Simulation summary

At the HSE06//r²SCAN+rVV10 level, initially bare Si0.5Ge0.5(100), with buckled dimers (p(2×2)), after adsorbing 6.5 Br per nm² (1.23 nm² cell) (remark: one random arrangement of the alloy; r2SCAN+rVV10 missed its lab check on level shifts) shows a VBM of the upper half of the slab vs. vacuum of -6.25 eV and a CBM of the slab's upper half vs. vacuum of -4.59 eV.
At the HSE06//r²SCAN+rVV10 level, the surface obtained by adsorbing 14.4 HF per nm² on bare a-Al2O3 (1.11 nm² cell) (remark: a rebuilt layer, which a real surface needn't reach; one patch of a glass that a learned potential made; the slab may be too thin) shows a VBM of the upper half of the slab vs. vacuum of -8.25 eV and a CBM of the slab's upper half vs. vacuum of -1.77 eV.